DFT results

Calculations on Br migration by the interstitial mechanism in WN in Pm-3m (at rest Br takes a site of N and pushes that atom out, under 1 bar each of HBr and H2, as if the solution stayed dilute and no compound formed) with r2SCAN+rVV10 + harmonic transition-state theory on rescaled r2SCAN geometries and vibrations (remark: not checked against measurements; the lowest interstitial has a host atom off its site, which may take a high barrier to reach; in the undisturbed crystal it would dissolve less, bind to vacancies much more strongly and perhaps move faster; the small cell strains the interstitial, raising its energy; one saddle of the network is mostly a move of host atoms, with an assumed prefactor; a lower path may have been missed) yield a log10 of the permeability in atoms/(m s) (100 °C) of -128.1, a log10 of the permeability in atoms/(m s) (400 °C) of -63.8 and a log10 of the permeability in atoms/(m s) (800 °C) of -33.9. Calculations on P_{i} diffusion in cubic CoSi2 in Fm-3m (ground state P on a Co site with the Co atom pushed out, 1 bar P2, dilute limit, no compound formation) with r2SCAN+rVV10 + harmonic transition-state theory on rescaled r2SCAN geometries and vibrations (remark: not checked against measurements; reaching this path from the most stable site may cost more) yield a log10 of the permeability in atoms/(m s) (100 °C) of -20.9, a log10 of the permeability in atoms/(m s) (400 °C) of -3.6 and a log10 of the permeability in atoms/(m s) (800 °C) of 4.5. Calculations on Cl_{i} diffusion in tetragonal TiAlN2 in I41/amd (ground state Cl_N with the N atom pushed out, fast direction lying in (001), p(Cl2) = 1 bar, infinite dilution, compound formation suppressed) with PBEsol + harmonic transition-state theory on rescaled r2SCAN geometries and vibrations (remark: not checked against measurements; the small cell strains the interstitial, raising its energy; the small cell strains the saddle, raising its energy; a lower path may have been missed) yield a log10 of the permeability in atoms/(m s) (100 °C) of -127.4, a log10 of the permeability in atoms/(m s) (400 °C) of -63.1 and a log10 of the permeability in atoms/(m s) (800 °C) of -33.2.